C2 Ca1 O6 Zn1 in R-3, gallium dopant on a carbon site, 1 in 8 by GGA-PBEsol → cell spin magnetic moment 1 μ_B, highest spin magnetic moment among all atomic sites 0.129 μ_B
thortveitite (Sc2Si2O7) in C2/m, antimony dopant on a silicon site, 1 in 6 by RPBE → cell spin magnetic moment 1 μ_B, highest spin magnetic moment among all atomic sites 0.184 μ_B